{"formula": "ordered Pb5MgTe1.5Se3S1.5", "sg": "I4/mmm", "xc": "DFT (PBEsol)", "remark": "doubtful: the cell and its end members may not have kept one structure", "Pb5MgSe3S3–Pb5MgTe3Se3 mixing energy (P4/mmm endmembers as reference) [meV/atom]": 9.595}
{"formula": "ordered Pb5MgTe2.5Se3S0.5", "sg": "I4mm", "xc": "DFT (PBEsol)", "remark": "doubtful: the cell and its end members may not have kept one structure", "Pb5MgSe3S3–Pb5MgTe3Se3 mixing energy (P4/mmm endmembers as reference) [meV/atom]": 3.990}